First-principles data

When Rb2TlBr3 (space group Immm) is calculated with DFT (r2SCAN) (remark: doubtful), the m_e* is 0.66 m₀. When rhombohedral Zn5Se4Te (space group R3m) is calculated with SevenNet-0 (machine-learned potential) (remark: without LO-TO splitting), the highest optical phonon frequency at Γ is 209 cm⁻¹.